Computed values

r2SCAN run on LaNiCuIn5 [Imm2] finished: density of states at the Fermi level = 0.37 per eV per atom